DFT results

bct Si (I4/mmm) by r2SCAN => bulk modulus 88 GPa [expt.: Si (cubic): bulk modulus 97.8 GPa (single crystal, 293 K, from single-crystal elastic constants)]
NbSn3S4Se4 (Pm, No. 6) by PBE+D3(BJ) => density 5.159 g/cm³, mean distance to the nearest neighbour 2.527 Å, lattice constant a 6.706 Å, lattice constant b 3.634 Å, lattice constant c 11.91 Å, β of the conventional cell 97.89 °